DFT results

Task: estimate the r²SCAN result for an O vacancy with added N near the interface of amorphous HfO2 on amorphous InGaZn4O7 (0.9 Å into the amorphous InGaZn4O7 from interface 2) (remark: one site in one model; a metastable level in HSE06; the glass itself may hold the carrier; the same calculation in HSE06 missed its lab check).
Answer: transition level above valence band of amorphous InGaZn4O7 (0/-1) 0.79 eV

Task: estimate the r²SCAN result for oxygen vacancy near the a-Al<sub>2</sub>O<sub>3</sub>/a-InGaZn<sub>4</sub>O<sub>7</sub> interface (z = 0.7 Å into amorphous Al<sub>2</sub>O<sub>3</sub>, with z = 0 at interface 1) (remark: one site in one model; one charge is only metastable; includes a wider rearrangement of the stack; the same calculation in HSE06 missed its lab check).
Answer: transition level above valence band of amorphous InGaZn4O7 (+1/0) 1.56 eV